First-principles data

reaction Co(acac)2* → Co(acac)* + acac* on Si-terminated CoSi2(111) precovered with 16.1 Si per nm², 1.49 nm² cell, acac: acetylacetonate by harmonic transition-state theory on RPBE//rev-vdW-DF2 (remark: the barrier may be too high, as the path starts above the reactants' lowest state; the program warned about an electronic state; may be too fast, as any rise to the separated fragments isn't counted; the reactant is unbound in this method, so this means little) -> log10(k_1/s⁻¹), forward step, T = 200 °C 6.0, log10(k_1/s⁻¹), forward step, T = 300 °C 7.3, log10(k_1/s⁻¹), forward step, T = 400 °C 8.2
reaction Pt(CH3)3(Cp)* + H* → Pt(CH3)2(Cp)* + CH4* on Si-terminated PtSi(011) (axes b < a < c) precovered with 2.5 H per nm², 1.58 nm² cell by harmonic transition-state theory on rev-vdW-DF2 (remark: this method missed its lab check on clean surfaces' barriers; may be too fast, as any rise to the separated fragments isn't counted) -> log10 of the forward rate constant in site⁻¹ s⁻¹ at 200 °C and unit coverages 2.3, log10 of the forward rate constant in site⁻¹ s⁻¹ at 300 °C and unit coverages 4.0, log10 of the forward rate constant in site⁻¹ s⁻¹ at 400 °C and unit coverages 5.3
the reaction (CH3)2NNH2* → CH3N(CH2)NH2* + H* on Mo(110) precovered with 1.7 PhEt per nm², 1.75 nm² cell, PhEt: ethylbenzene by harmonic transition-state theory on optB88-vdW//rev-vdW-DF2 (remark: the same calculation in rev-vdW-DF2 missed its lab check on clean surfaces' barriers; the search may have missed a lower arrangement of the layer; may be too fast, as any rise to the separated fragments isn't counted) -> log10(k_1/s⁻¹), forward step, T = 200 °C 9.4, log10(k_1/s⁻¹), forward step, T = 300 °C 10.0, log10(k_1/s⁻¹), forward step, T = 400 °C 10.4
the reaction Hf(MeCp)2* → Hf(cyclo[C(CH2)CHCHCHCH])(MeCp)* + H* on Si-terminated HfSi(210) (axes b < c < a) by harmonic transition-state theory on rev-vdW-DF2 (remark: this method missed its lab check on barriers; the barrier may be too low, as DFT didn't follow the whole path) -> log10(k_1/s⁻¹), forward step, T = 200 °C 3.1, log10(k_1/s⁻¹), forward step, T = 300 °C 4.9, log10(k_1/s⁻¹), forward step, T = 400 °C 6.1
conversion of adsorbed CH₃CH(CH₃)OH to adsorbed CH₃C(CH₃)OH plus adsorbed hydrogen on Ru(0001) covered beforehand by 1.3 DMBD per nm², 1.59 nm² cell, dmbd: 2,3-dimethylbutadiene by harmonic transition-state theory on r2SCAN+rVV10//rev-vdW-DF2 (remark: the same calculation in rev-vdW-DF2 missed its lab check on clean surfaces' barriers; may be too fast, as any rise to the separated fragments isn't counted) -> log10(k_1/s⁻¹), forward step, T = 200 °C 5.7, log10(k_1/s⁻¹), forward step, T = 300 °C 6.8, log10(k_1/s⁻¹), forward step, T = 400 °C 7.7
Ir(CH₂CHCH₂)(CO)₂(ads) → Ir(CH₂CHCH₂)(CO)(ads) + CO(ads) on Ir(100) by harmonic transition-state theory on rev-vdW-DF2 (remark: this method missed its lab check on barriers) -> log10(k_1/s⁻¹), forward step, T = 200 °C 12.1, log10(k_1/s⁻¹), forward step, T = 300 °C 12.3, log10(k_1/s⁻¹), forward step, T = 400 °C 12.3, log10(k_rev/s⁻¹) at 300 °C, per site at unit coverages 7.5
H₂* → 2 H* on Al-terminated Al₃Ti(110) with 11.4 Cl atoms per nm² preadsorbed, 1.4 nm² cell by harmonic transition-state theory on optB88-vdW//rev-vdW-DF2 (remark: the same calculation in rev-vdW-DF2 missed its lab check on clean surfaces' barriers; the surface itself rearranges; an adsorbed state may be short-lived; the layer has a lower arrangement that the search missed; the barrier may be far too high, as the path may not begin at the reactant's lowest pose; may include a further rebuilding of the surface; a lower path may have been missed; DFT didn't follow the whole path) -> log10(k_1/s⁻¹), forward step, T = 200 °C 1.8, log10(k_1/s⁻¹), forward step, T = 300 °C 3.2, log10(k_1/s⁻¹), forward step, T = 400 °C 4.1
dissociation step *(CH₃)₂NNH₂ → *N(CH₃)₂ + *NH₂ on F/Rh(111) with 9.9 F atoms per nm² already on the surface, 1.01 nm² cell by harmonic transition-state theory on rev-vdW-DF2 (remark: this method missed its lab check on clean surfaces' barriers; the barrier may be too high, as the path starts above the reactants' lowest state; may be too fast, as any rise to the separated fragments isn't counted) -> log10(k_1/s⁻¹), forward step, T = 200 °C -1.3, log10(k_1/s⁻¹), forward step, T = 300 °C 1.0, log10(k_1/s⁻¹), forward step, T = 400 °C 2.7
reaction Al(C2H5)3* → Al(C2H5)2* + C2H5* on Al/Ni-terminated NiAl(110) precovered with 3.0 Me-amd per nm², 1.64 nm² cell, Me-amd: N,N'-dimethylacetamidinate by harmonic transition-state theory on rev-vdW-DF2 (remark: this method missed its lab check on clean surfaces' barriers; the barrier may be too high, as the path starts above the reactants' lowest state; may be too fast, as any rise to the separated fragments isn't counted) -> log10(k_1/s⁻¹), forward step, T = 200 °C -9.7, log10(k_1/s⁻¹), forward step, T = 300 °C -6.5, log10(k_1/s⁻¹), forward step, T = 400 °C -4.3, log₁₀ of the reaction probability per gas-surface collision at 300 °C, without blocking by the layer -19.5
reaction Ni(CO)4* → Ni(CO)3* + CO* on Ni-terminated δ-Ni2Si(100) (axes b < a < c) precovered with 22.9 Ni per nm², 1.05 nm² cell by harmonic transition-state theory on optB88-vdW//rev-vdW-DF2 (remark: the same calculation in rev-vdW-DF2 missed its lab check on clean surfaces' barriers; it may split as it lands; may be too fast, as any rise to the separated fragments isn't counted) -> log10(k_1/s⁻¹), forward step, T = 200 °C 12.5, log10(k_1/s⁻¹), forward step, T = 300 °C 12.5, log10(k_1/s⁻¹), forward step, T = 400 °C 12.5
decomposition of surface-bound SiClF₂ to surface-bound SiClF and F on Si-terminated ZrSi₂(021) (c < a < b) by harmonic transition-state theory on rev-vdW-DF2 (remark: this method missed its lab check on barriers) -> log10(k_1/s⁻¹), forward step, T = 200 °C 2.6, log10(k_1/s⁻¹), forward step, T = 300 °C 4.3, log10(k_1/s⁻¹), forward step, T = 400 °C 5.5, log10(k_rev/s⁻¹) at 300 °C, per site at unit coverages 3.7
decomposition of adsorbed Si(CH₃)₃(OC(CH₃)(CHC(CH₃)(O))) to adsorbed acetylacetonate and adsorbed Si(CH₃)₃ on Cu(111), acac: acetylacetonate by harmonic transition-state theory on rev-vdW-DF2 (remark: this method missed its lab check on barriers) -> log10(k_1/s⁻¹), forward step, T = 200 °C -3.5, log10(k_1/s⁻¹), forward step, T = 300 °C -0.7, log10(k_1/s⁻¹), forward step, T = 400 °C 1.3, log10(k_rev/s⁻¹) at 300 °C, per site at unit coverages 3.2, log10 of the reaction probability per gas-surface collision at 300 °C -10.8
reaction HfCpNCl2* → HfCpCl2* + N* on Hf/N-terminated HfN(100) by harmonic transition-state theory on RPBE//rev-vdW-DF2 (remark: the saddle has no imaginary mode on a rigid slab) -> log10(k_1/s⁻¹), forward step, T = 200 °C -9.1, log10(k_1/s⁻¹), forward step, T = 300 °C -5.4, log10(k_1/s⁻¹), forward step, T = 400 °C -2.7, log10(k_rev/s⁻¹) at 300 °C, per site at unit coverages 9.6
surface reaction Al(CH₃)ClF_ads → Al(CH₃)Cl_ads + F_ads on RuAl(110), Al/Ru termination by harmonic transition-state theory on RPBE//rev-vdW-DF2 (remark: no saddle was found on the path) -> log10(k_1/s⁻¹), forward step, T = 200 °C 7.5, log10(k_1/s⁻¹), forward step, T = 300 °C 8.7, log10(k_1/s⁻¹), forward step, T = 400 °C 9.5, log10 of the reaction probability per gas-surface collision at 300 °C -0.7
reaction MoF₅* + SiI₃* → MoF₄* + SiFI₃* on Mo/Si-terminated tetragonal MoSi₂(110) by harmonic transition-state theory on r2SCAN+rVV10//rev-vdW-DF2 (remark: the same calculation in rev-vdW-DF2 missed its lab check on barriers; only an estimate, as no saddle converged; further bonds break past the saddle) -> log10 of the forward rate constant in site⁻¹ s⁻¹ at 200 °C and unit coverages 5.0, log10 of the forward rate constant in site⁻¹ s⁻¹ at 300 °C and unit coverages 6.5, log10 of the forward rate constant in site⁻¹ s⁻¹ at 400 °C and unit coverages 7.5, log10(k_rev/s⁻¹) at 300 °C, per site at unit coverages -1.8
SiH₂I₂(ad) → SiH₂I(ad) + I(ad) on Ni/Si-terminated NiSi(111) precovered with 7.8 × 10¹⁴ Ni atoms/cm², 1.16 nm² cell by harmonic transition-state theory on r2SCAN+rVV10//rev-vdW-DF2 (remark: the same calculation in rev-vdW-DF2 missed its lab check on clean surfaces' barriers; the surface itself rearranges; an adsorbate has partly split; an adsorbed state may be short-lived; it may split as it lands; the path may rise further; only an estimate, as no saddle converged; further bonds break past the saddle) -> log10(k_1/s⁻¹), forward step, T = 200 °C 11.7, log10(k_1/s⁻¹), forward step, T = 300 °C 11.8, log10(k_1/s⁻¹), forward step, T = 400 °C 11.8
Ir(CH₂CHCH₂)* ⟶ Ir(CH₂CHCH)* + H* on a 2.5 nm⁻² Cl-precovered, Si-terminated IrSi(011) surface (b < a < c), 1.57 nm² cell by harmonic transition-state theory on rev-vdW-DF2 (remark: this method missed its lab check on clean surfaces' barriers; the barrier may be too low, as DFT didn't follow the whole path) -> log10(k_1/s⁻¹), forward step, T = 200 °C -5.1, log10(k_1/s⁻¹), forward step, T = 300 °C -1.8, log10(k_1/s⁻¹), forward step, T = 400 °C 0.6, log10(k_rev/s⁻¹) at 300 °C, per site at unit coverages 3.0
reaction Ni(tmeda)Cl* → NiCl* + tmeda* on Al-terminated Ni2Al3(10-11), tmeda: tetramethylethylenediamine by harmonic transition-state theory on rev-vdW-DF2 (remark: this method missed its lab check on barriers; the saddle is mainly another motion than the bond's breaking) -> log10(k_1/s⁻¹), forward step, T = 200 °C 6.9, log10(k_1/s⁻¹), forward step, T = 300 °C 8.0, log10(k_1/s⁻¹), forward step, T = 400 °C 8.8, log10(k_rev/s⁻¹) at 300 °C, per site at unit coverages 9.6
elementary step SiH₄(ads) + I(ads) → SiH₃(ads) + HI(ads) on Si-terminated TaSi₂(10-12) at a precoverage of 6.5 I nm⁻², 1.53 nm² cell by harmonic transition-state theory on r2SCAN+rVV10//rev-vdW-DF2 (remark: the same calculation in rev-vdW-DF2 missed its lab check on clean surfaces' barriers; the surface itself rearranges; an adsorbed state may be short-lived; the barrier may be far too high, as the path may not begin at the reactant's lowest pose; the search may have missed a lower arrangement of the layer) -> log10 of the forward rate constant in site⁻¹ s⁻¹ at 200 °C and unit coverages -3.3, log10 of the forward rate constant in site⁻¹ s⁻¹ at 300 °C and unit coverages -0.9, log10 of the forward rate constant in site⁻¹ s⁻¹ at 400 °C and unit coverages 0.7
the reaction Mo(NH3)P(PF3)3* → Mo(NH3)P(PF3)2* + PF3* on Mo/N-terminated β-Mo2N(001) by harmonic transition-state theory on r2SCAN+rVV10//rev-vdW-DF2 (remark: the same calculation in rev-vdW-DF2 missed its lab check on barriers) -> log10(k_1/s⁻¹), forward step, T = 200 °C 2.5, log10(k_1/s⁻¹), forward step, T = 300 °C 4.5, log10(k_1/s⁻¹), forward step, T = 400 °C 6.0, log10(k_rev/s⁻¹) at 300 °C, per site at unit coverages -5.8
reaction Ti(CH3)2(Cp)* → Ti(CH3)(Cp)* + CH3* on Si/Ti-terminated C54-TiSi2(131) (axes a < b < c) by harmonic transition-state theory on optB88-vdW//rev-vdW-DF2 (remark: the same calculation in rev-vdW-DF2 missed its lab check on barriers) -> log10(k_1/s⁻¹), forward step, T = 200 °C 12.5, log10(k_1/s⁻¹), forward step, T = 300 °C 12.6, log10(k_1/s⁻¹), forward step, T = 400 °C 12.6, log10(k_rev/s⁻¹) at 300 °C, per site at unit coverages 8.0
SiH₂Br₂(a) → SiHBr₂(a) + H(a) on the W(110) facet by harmonic transition-state theory on optB88-vdW//rev-vdW-DF2 (remark: the same calculation in rev-vdW-DF2 missed its lab check on barriers; it probably has a faster way to split; the saddle is mainly another motion than the bond's breaking; further bonds break past the saddle) -> log10(k_1/s⁻¹), forward step, T = 200 °C 11.8, log10(k_1/s⁻¹), forward step, T = 300 °C 12.0, log10(k_1/s⁻¹), forward step, T = 400 °C 12.1, log10(k_rev/s⁻¹) at 300 °C, per site at unit coverages 8.8, log10 of the reaction probability per gas-surface collision at 300 °C 0.0
dissociation of adsorbed Al(CH₃O)(CH₃) into adsorbed Al(CH₃) and CH₃O on the Al-terminated (110) surface of D0₂₃ ZrAl₃ by harmonic transition-state theory on r2SCAN+rVV10//rev-vdW-DF2 (remark: the same calculation in rev-vdW-DF2 missed its lab check on barriers) -> log10(k_1/s⁻¹), forward step, T = 200 °C 5.7, log10(k_1/s⁻¹), forward step, T = 300 °C 6.8, log10(k_1/s⁻¹), forward step, T = 400 °C 7.6, log10(k_rev/s⁻¹) at 300 °C, per site at unit coverages 7.3
the reaction Co(EtCp)2* + H* → Co(EtCp)* + EtCpH* on Co(0001), EtCpH: 1-ethylcyclopentadiene by harmonic transition-state theory on rev-vdW-DF2 (remark: this method missed its lab check on barriers; the path may rise further; an H atom lies under the surface at this top, so a lower path may exist; only an estimate, as no saddle converged) -> log10 of the forward rate constant in site⁻¹ s⁻¹ at 200 °C and unit coverages -0.7, log10 of the forward rate constant in site⁻¹ s⁻¹ at 300 °C and unit coverages 1.6, log10 of the forward rate constant in site⁻¹ s⁻¹ at 400 °C and unit coverages 3.2, log10(k_rev/s⁻¹) at 300 °C, per site at unit coverages -4.4